DFT (r2SCAN) run on amorphous InGaZnO4, Zn atom (bonded to 4 O at 1.87 to 2.03 Å), defect-free, quenched sample 8 (remark: such values missed their lab check; a learned potential made the glass) finished: ⁶⁷Zn quadrupolar coupling constant C_Q = 25.3 MHz, asymmetry parameter η of the electric field gradient tensor = 0.77
ωB97M-V//ωB97X-D3(BJ) run on gas-phase reaction HfCp2Cl2 + C6H5OH → Hf(OC6H5)Cp2Cl + HCl, second reactant: a molecular model of a phenolic hydroxyl; surface modeled: an oxidised carbon mask, or a resist (remark: not checked against measurements; the saddle lies below the separated products) finished: activation enthalpy ΔH‡ at 298 K for the singlet pathway from isolated reactants = 15.0 kJ mol⁻¹
r²SCAN+rVV10//rev-vdW-DF2 run on CHCHCC adsorbed on the (110) facet of Al₃Ti with Al as the terminating layer (remark: the same calculation in rev-vdW-DF2 missed its lab check) finished: ΔEf [CH₄(g)/H₂(g) reference] = 5.99 eV
B2GP-PLYP-D3(BJ)//ωB97X-D3(BJ) run on gaseous Se(SiH3)2, name: bis(silyl)selenium (remark: not checked against measurements; the ion is at best metastable) finished: EA_ad = -0.07 eV, anion vertical detachment energy = 1.78 eV